Crystal & Symmetry & Method & m$_e$* [mₑ] \\
\hline
ordered Bi$_2$S$_{1.5}$Se$_{1.5}$ & Pm, no. 6 & r2SCAN+rVV10 & 0.56 \\
ordered Mg$_{0.25}$Zn$_{0.75}$S$_{0.75}$Te$_{0.25}$ & Amm2, no. 38 & DFT (PBE) & 0.17 \\
MgGeAsP & I212121 & PBE+D3(BJ) & 0.11 \\
GeSiO4 & C2221 & DFT (PBE) & 0.54 \\
NaLi$_2$Cu$_3$Cl$_6$ & P31m, no. 157 & DFT (PBE) & 0.35 \\
CdZnCl4 & C2/m & DFT-LDA & 0.34 \\
Be$_2$LaScO$_5$ & Cc, no. 9 & revTPSS & 1.12 \\
1T-HfS$_2$ & - & r2SCAN+D3(BJ) & 0.61 \\